At the r2SCAN on r2SCAN+rVV10 geometries level, a Br atom (bonded to Ti; one of 4 alike) of intact adsorbed TiBr4 on OH/H-terminated Si(100)-(2×1) (one of each per dimer, all OH on the same side of the dimer row) (θ = 0.85 nm⁻²) (remark: the surface is metastable, as it has a lower form; less sure, as electrons probably drifted into a level that the hole pulls down) shows a net Bader charge of the core-ionized bromine atom, core-hole charge included of 0.12 e and a Bader electron gain ΔN of the adsorbate in response to core ionization (overestimates the transferred charge) of 0.22.

According to HSE06, Mg_Hf–Ti_Hf in ordered Hf0.5Zr0.5O2 (Pc, No. 7) (polar orthorhombic phase, Hf and Zr in alternate (001) planes, charge -1, spin 1/2, about C1 symmetry, nucleus: Hf with 7 O at 2.02 to 2.28 Å, 2.28 Å from the atom with the most spin) (remark: this charge is never the stable one) has a Voronoi spin population of the atom of -0.011 electrons, a PAW-sphere p spin population of the atom of -0.001 electrons and a d-projected spin magnetization within the atom's PAW sphere of -0.010 electrons.

According to r2SCAN+rVV10, the etch step *Zn + *OH + HF(g) → *Zn-F + H2O(g) (HF turning OH into H2O) on hydroxylated wurtzite ZnO(10-10), with 3.0 terminal OH, 3.0 bridging OH and 3.0 H2O per nm² (1.34 nm² cell) has a ZPE correction to Ea (adsorbed state → TS) of 0.00 eV, a ZPE(TS) − ZPE(separated reactants) of 0.06 eV, a vibrational zero-point correction to ΔE_ads of the unreacted molecule of 0.06 eV and a zero-point energy correction to the reaction energy from separated reactants to separated products of 0.01 eV.

According to r2SCAN+rVV10, the reaction Hf-O + CH3OH → Hf-OCH3 + H-O of one molecule with one Hf-O bond in HfSiO4 glass (arithmetic mean across 3 typical bonds) (remark: barely checked against measurements; a learned potential made the glass; probably about 0.2 eV too low, to judge by coupled cluster on molecules; the search is unsure in glasses with a metal; at some sites the attacked bond doesn't fully break) has an ETS (vs. free gas + empty glass) of 1.35 eV.

At the r2SCAN ΔSCF on r2SCAN+rVV10 geometries level, a C atom (bonded to H, N and C; one of 2 alike) of intact adsorbed pyridine on hydroxylated (0001)-oriented α-Al2O3 slab with 5.1 singly coordinated and 5.1 bridging OH groups per nm² (θ = 0.73 nm⁻²) (remark: a bond of the surface opens) shows a binding energy Eb of the carbon 1s level with respect to the vacuum level of the surface without adsorbates (calibrated to one measured line) of 292.11 eV.

At the LAK on r2SCAN geometries level, an O atom (bonded to 2 In and 1 Ga; to 3 In and 1 Ga without the defect; 3.43 Å from the defect) at an O vacancy holding two H (charge +2; as one H on metal and a hydroxyl; the missing O was bonded to 2 In, 1 Ga and 1 Zn; nearest metals Zn at 1.8 Å, Ga at 1.9 Å, In at 2.8 Å, In at 2.8 Å and In at 3.2 Å) in amorphous In-Ga-Zn oxide (In:Ga:Zn = 3:2:1) (remark: such values missed their lab check; a learned potential made the glass) shows a nuclear quadrupole coupling constant C_Q of ¹⁷O of 2.40 MHz.

According to HSE06, an interstitially incorporated N2 molecule in amorphous gallium-zinc oxide (Ga:Zn molar ratio of 2:1) (mean over near-void sites) (remark: a learned potential made the glass; not checked against measurements; a lower hop is often missed; one hop doesn't show how mobile it is) has an E_mig of the lowest-barrier single jump of N2 at q = 0 of 1.41 eV.

According to r2SCAN+rVV10, one N2 molecule in GeSe glass (at one cell's bottleneck, in a ring of 9 Ge and 6 Se atoms, centred 2.09 Å from the nearest atom of the undisturbed glass, closest contact N to Ge 2.50 Å) (remark: a learned potential made the glass; a lower path may be missing; the top is approximate, as no saddle converged) has a distance covered in the barrier-crossing hop of 5.7 Å, a maximum displacement of any glass atom between the initial and final states of the hop of 1.6 Å, a migration energy Em for that individual jump from its shallower side, computed with coarser settings of 0.63 eV and a diffusion barrier of that individual hop from its more stable site, with coarser settings of 0.94 eV.

At the PBEsol ΔSCF on HSE06 geometries level, an N atom (bonded to 4 Ga at 1.91 to 2.00 Å; 2.0 Å from the defect's centre; 1.5 Å into the GaN from the interface at the Ga face (0001) of GaN) at a Ga dangling bond (backed by three N) (charge 0; spin moment 1 μB; 0.7 Å into the GaN from the interface at the Ga face (0001) of GaN) in a stack of HfO2 on (0001)-oriented GaN (remark: atoms' shifts narrowly missed their lab check; one small model of the interface) shows an initial-state (IS) core-level shift ΔEIS of N 1s, with the mean binding energy inside the defect-free GaN taken as zero of 0.07 eV and a N 1s CLS, final-state term (zero at the mean line inside defect-free GaN) of -0.10 eV.

According to HSE06, interstitial hydrogen near the interface between HfO2 and Si(001) (0.1 Å into the amorphous HfO2 from interface 2, the lower (001) face of Si against HfO2, bonded to 1 O at charge +1, bonded to 1 H at charge -1) (remark: one site in one model; its rebonding leaves an atom further out short of a bond; the defect moves or rebonds away from this site; its depth differs with its charge; this method missed its lab check) has a disproportionation energy U_eff for 2 D^q → D^(q+1) + D^(q−1), q = 0 of -1.06 eV.

According to PBEsol, a single Sb adatom on the Ti(0001) surface (remark: the program warned about an electronic state) has a d_min(adatom–Ti) at the lowest-energy adsorption site of 2.72 Å, an adsorption height at the most stable site, measured from the clean surface's topmost atom of 1.98 Å and a magnitude of the adatom's Hirshfeld magnetic moment (spin only) at the lowest-energy site of 0.01 μB.

At the DD-PBE0 on HSE06 geometries level, Zn on Y's site in cubic Y2O3 (Ia-3) (charge +2, spin 3/2, on the Y site with 6 O at a mean 2.28 Å, about C3 symmetry, nucleus: Zn with 3 O at 1.94 Å, part of the defect, 2.91 Å from the atom with the most spin) (remark: a lower, rearranged state exists; the ground state is unsure) shows a quadrupole coupling constant of ⁶⁷Zn of 60.4 MHz and a Voronoi spin population of the atom of -0.005 electrons.